First-principles data

compound	space group	theory	result
B2 W3	No. 141	r2SCAN, from the optical spectrum	plasma energy of the free electrons 6.26 eV
Ir2 Ru1 Te6	No. 12	hybrid DFT (HSE06)	net magnetic moment 0.0 μB per atom